Computed values

r2SCAN+rVV10 run on Ag₃PTe₄ (space group Pmn2₁) finished: mean atoms-in-molecules (AIM) charge on Ag = 0.14 e, mean atoms-in-molecules (AIM) charge on P = -0.19 e, mean atoms-in-molecules (AIM) charge on Te = -0.06 e
r²SCAN run on MnZnSe₂ (space group R3m) finished: E_form = -0.88 eV atom⁻¹
r²SCAN run on FeCrYSi₂ (space group I4̄m2) finished: elastic tensor component C11 = 207 GPa, elastic tensor component C12 = 110 GPa, elastic tensor component C13 = 79.2 GPa, elastic tensor component C33 = 218 GPa, elastic tensor component C44 = 99.9 GPa, elastic tensor component C66 = 114 GPa
r²SCAN run on In₂TlF₄ (space group P1) finished: calculated spin-orbit-corrected direct band-gap energy = 2.00 eV
r²SCAN run on RbK₃Se₂O₆ (space group P3̄) finished: distance to the convex hull = 11 meV atom⁻¹, cohesive energy of the solid = 3.71 eV atom⁻¹, density ρ = 3.17 g/cm3
r2SCAN shifted to the HSE06 gap run on GaSr₂SbO₆ (space group P2₁/c) finished: index of refraction for b-polarized light (589 nm) = 1.96, refractive index n for 589 nm light polarised almost normal to the a–b plane = 1.96, refractive index for 589 nm light polarised at an angle of 8° to the a-axis = 1.97
r2SCAN+U run on CrS₂O₈ (space group P1) finished: E_form = -1.53 eV atom⁻¹
r2SCAN shifted to the HSE06 gap + spin-orbit coupling run on Ga₁₂Bi₂Sr₆O₂₇ (space group R3) finished: static index of refraction (electronic only) = 1.83, ε_inf = 3.35, n at 589 nm = 1.87, zero-frequency electronic birefringence Δn(0) = 0.009, birefringence value (Δn) at λ = 589 nm = 0.007, Abbe value = 30
r²SCAN run on CaMg30NbO32 (space group P4/mmm) finished: mean atomic volume = 9.6 Å³ per atom
r²SCAN run on RhTiGe (space group Ima2) finished: 4p-projected electron count per Ge site in the occupied bands = 3.1, germanium 4p band centre (filled states only, Fermi level at zero) = -3.90 eV
r²SCAN run on ZnIr₅W₄ (space group P4/mmm) finished: elastic tensor component C11 = 653 GPa, elastic tensor component C12 = 110 GPa, elastic tensor component C13 = 219 GPa, elastic tensor component C33 = 478 GPa, elastic tensor component C44 = 205 GPa, elastic tensor component C66 = 111 GPa
r2SCAN+rVV10 shifted to the HSE06 gap run on CsSnIBr2 (space group P4/mmm) finished: static index of refraction (electronic only) = 2.71, ε_inf = 7.36, n at 589 nm = 2.73, zero-frequency electronic birefringence Δn(0) = 0.561, birefringence value (Δn) at λ = 589 nm = 0.135, energy at which direct absorption first reaches 1 per micrometre = 0.60 eV
r²SCAN run on ScHfCu2Al4 (space group Amm2) finished: ⟨ε_2^inter⟩ (800–2500 nm) = 34
r²SCAN run on Ga₃AgY₂ (space group P3m1) finished: real dielectric function ε_1(633 nm) = 6.4, imaginary permittivity ε″ at 633 nm = 33
r2SCAN+U run on CrNb2O6 (space group C2/c) finished: G-modulus = 32.3 GPa, Young's modulus E = 88.5 GPa, lateral contraction ratio ν = 0.37, density ρ = 4.70 g/cm3, bulk modulus = 108 GPa, Ranganathan–Ostoja-Starzewski anisotropy index = 13
r²SCAN run on Ga₄CdAs₄Se (space group R3m) finished: average electron effective mass = 0.06 mₑ